La2NP (space group P4/nmm)
functional: DFT-PBEsol
formation energy from the elements: -1.35 eV per atom

V2RhNi8 (space group C2/m)
functional: MACE-MPA-0 (machine-learned potential)
formation energy from the elements: -0.18 eV per atom

LaY3Ag2 (space group P4/mmm)
functional: PBEsol+SOC
formation energy from the elements: -0.21 eV per atom

ZrVCu2Sn4 (space group P4mm)
functional: WC
remark: doubtful: it includes the strain energy of another functional's geometry
formation energy from the elements: -0.14 eV per atom

InGa6N4Sb3 (space group Cm)
functional: DFT-r2SCAN
formation energy from the elements: -0.05 eV per atom

SrCaLa4O8 (space group Amm2)
functional: MS-PBEl
remark: doubtful: it includes the strain energy of another functional's geometry
formation energy from the elements: -3.14 eV per atom

TiRh3B (space group Pm-3m)
functional: DFT-r2SCAN
formation energy from the elements: -0.56 eV per atom

ScPtNiGa (space group P6_3mc)
functional: WC
remark: doubtful: it includes the strain energy of another functional's geometry
formation energy from the elements: -0.83 eV per atom

NbWCu2Rh2 (space group Imm2)
functional: DFT-r2SCAN
formation energy from the elements: 0.05 eV per atom

Ti4MnMoNi2 (space group P4/mmm)
functional: r²SCAN+rVV10
formation energy from the elements: -0.28 eV per atom

VCu7 (space group Fm-3m)
functional: DFT (LDA)
remark: doubtful: it includes the strain energy of another functional's geometry
formation energy from the elements: 0.19 eV per atom

Ba2Zr2N5 (space group P4/mmm)
functional: DFT (LDA)
formation energy from the elements: -1.05 eV per atom